DFT results

Calculations on perovskite lanthanum scandium oxide with DFT-r2SCAN yield a r2SCAN Boltzmann-transport lattice thermal conductivity κ_l along the best-conducting direction at 300 K of 5.54 W/(m·K). Calculations on CeOBr2 in P63/mmc with r2SCAN+rVV10 yield a r2SCAN Boltzmann-transport lattice thermal conductivity κ_l along the best-conducting direction at 300 K of 4.56 W/(m·K). With DFT-r2SCAN, we obtain for Cs4NiPdSbP3 in Imm2 a r2SCAN Boltzmann-transport lattice thermal conductivity κ_l along the best-conducting direction at 300 K of 0.34 W/(m·K). With r2SCAN+rVV10, we obtain for Zn2AuGaTe4 in I-42m (temperature: 300) a r2SCAN Boltzmann-transport lattice thermal conductivity κ_l along the best-conducting direction at 300 K of 1.77 W/(m·K), a Tr(κ_L)/3 of the isotopically pure material at 300 K (BTE, r2SCAN functional) of 1.64 W/(m·K), a Γ_4ph/Γ_total of heat-carrying phonons at 300 K (r2SCAN, BTE) of 28.9 %, a phonon mean free path at 50% cumulative lattice thermal conductivity at 300 K (BTE, r2SCAN) of 25.5 nm, a lattice contribution to the thermal conductivity along a at 300 K (Boltzmann transport, r2SCAN functional) of 1.77 W/(m·K) and a r2SCAN lattice thermal conductivity κ_L in the b direction at 300 K from the phonon Boltzmann equation of 1.77 W/(m·K). Calculations on monoclinic Cs2ZnSnTe4 in C2/c, #15 (temperature: 300) with r2SCAN+rVV10 yield a r2SCAN Boltzmann-transport lattice thermal conductivity κ_l along the best-conducting direction at 300 K of 0.31 W/(m·K), a Tr(κ_L)/3 of the isotopically pure material at 300 K (BTE, r2SCAN functional) of 0.27 W/(m·K), a Γ_4ph/Γ_total of heat-carrying phonons at 300 K (r2SCAN, BTE) of 20.5 %, a phonon mean free path at 50% cumulative lattice thermal conductivity at 300 K (BTE, r2SCAN) of 13.8 nm, a lattice contribution to the thermal conductivity along a at 300 K (Boltzmann transport, r2SCAN functional) of 0.30 W/(m·K) and a r2SCAN lattice thermal conductivity κ_L in the b direction at 300 K from the phonon Boltzmann equation of 0.29 W/(m·K). With DFT-r2SCAN, we obtain for Mn3GeO8 in Cmmm (temperature: 300) (remark: without scattering by spins) a r2SCAN Boltzmann-transport lattice thermal conductivity κ_l along the best-conducting direction at 300 K of 57.97 W/(m·K), a Tr(κ_L)/3 of the isotopically pure material at 300 K (BTE, r2SCAN functional) of 44.33 W/(m·K), a lattice contribution to the thermal conductivity along a at 300 K (Boltzmann transport, r2SCAN functional) of 34.52 W/(m·K), a r2SCAN lattice thermal conductivity κ_L in the b direction at 300 K from the phonon Boltzmann equation of 37.70 W/(m·K) and a lattice contribution to the c-axis thermal conductivity at 300 K from Boltzmann transport theory at the r2SCAN level of 57.97 W/(m·K). Calculations on cubic PbPtS in P2_13, #198 (temperature: 300) with r2SCAN+rVV10 yield a r2SCAN Boltzmann-transport lattice thermal conductivity κ_l along the best-conducting direction at 300 K of 9.85 W/(m·K), a Tr(κ_L)/3 of the isotopically pure material at 300 K (BTE, r2SCAN functional) of 9.96 W/(m·K), a Γ_4ph/Γ_total of heat-carrying phonons at 300 K (r2SCAN, BTE) of 10.0 %, a phonon mean free path at 50% cumulative lattice thermal conductivity at 300 K (BTE, r2SCAN) of 118.2 nm, a lattice contribution to the thermal conductivity along a at 300 K (Boltzmann transport, r2SCAN functional) of 9.85 W/(m·K) and a r2SCAN lattice thermal conductivity κ_L in the b direction at 300 K from the phonon Boltzmann equation of 9.85 W/(m·K). With r2SCAN+rVV10, we obtain for orthorhombic Sc2TeSe2 in Immm, #71 a r2SCAN Boltzmann-transport lattice thermal conductivity κ_l along the best-conducting direction at 300 K of 7.60 W/(m·K). With DFT-r2SCAN, we obtain for calcite-type aluminium orthoborate (temperature: 300) a r2SCAN Boltzmann-transport lattice thermal conductivity κ_l along the best-conducting direction at 300 K of 45.21 W/(m·K), a Tr(κ_L)/3 of the isotopically pure material at 300 K (BTE, r2SCAN functional) of 44.96 W/(m·K), a Γ_4ph/Γ_total of heat-carrying phonons at 300 K (r2SCAN, BTE) of 3.3 %, a phonon mean free path at 50% cumulative lattice thermal conductivity at 300 K (BTE, r2SCAN) of 36.4 nm, a lattice contribution to the thermal conductivity along a at 300 K (Boltzmann transport, r2SCAN functional) of 45.21 W/(m·K) and a r2SCAN lattice thermal conductivity κ_L in the b direction at 300 K from the phonon Boltzmann equation of 45.21 W/(m·K). With DFT-r2SCAN, we obtain for Be2SnGeP4 in P-4m2 (temperature: 300) a r2SCAN Boltzmann-transport lattice thermal conductivity κ_l along the best-conducting direction at 300 K of 58.93 W/(m·K), a Tr(κ_L)/3 of the isotopically pure material at 300 K (BTE, r2SCAN functional) of 58.41 W/(m·K), a Γ_4ph/Γ_total of heat-carrying phonons at 300 K (r2SCAN, BTE) of 5.5 %, a phonon mean free path at 50% cumulative lattice thermal conductivity at 300 K (BTE, r2SCAN) of 149.9 nm, a lattice contribution to the thermal conductivity along a at 300 K (Boltzmann transport, r2SCAN functional) of 58.93 W/(m·K) and a r2SCAN lattice thermal conductivity κ_L in the b direction at 300 K from the phonon Boltzmann equation of 58.93 W/(m·K). With DFT-r2SCAN, we obtain for CoF2 in Pa-3 (temperature: 300) (remark: without scattering by spins) a r2SCAN Boltzmann-transport lattice thermal conductivity κ_l along the best-conducting direction at 300 K of 5.39 W/(m·K), a Tr(κ_L)/3 of the isotopically pure material at 300 K (BTE, r2SCAN functional) of 5.39 W/(m·K), a lattice contribution to the thermal conductivity along a at 300 K (Boltzmann transport, r2SCAN functional) of 5.39 W/(m·K), a r2SCAN lattice thermal conductivity κ_L in the b direction at 300 K from the phonon Boltzmann equation of 5.39 W/(m·K) and a lattice contribution to the c-axis thermal conductivity at 300 K from Boltzmann transport theory at the r2SCAN level of 5.39 W/(m·K). With r2SCAN+rVV10, we obtain for rhombohedral Cs8HgTl4In6 in R3c, #161 (temperature: 300) a r2SCAN Boltzmann-transport lattice thermal conductivity κ_l along the best-conducting direction at 300 K of 0.22 W/(m·K), a Tr(κ_L)/3 of the isotopically pure material at 300 K (BTE, r2SCAN functional) of 0.21 W/(m·K), a Γ_4ph/Γ_total of heat-carrying phonons at 300 K (r2SCAN, BTE) of 9.6 %, a phonon mean free path at 50% cumulative lattice thermal conductivity at 300 K (BTE, r2SCAN) of 19.4 nm, a lattice contribution to the thermal conductivity along a at 300 K (Boltzmann transport, r2SCAN functional) of 0.20 W/(m·K) and a r2SCAN lattice thermal conductivity κ_L in the b direction at 300 K from the phonon Boltzmann equation of 0.20 W/(m·K).